DFT results

## intermetallic V$_{2}$Al (Cmcm, #63)
HSE06 results
formation energy from the elements: -0.24 eV atom⁻¹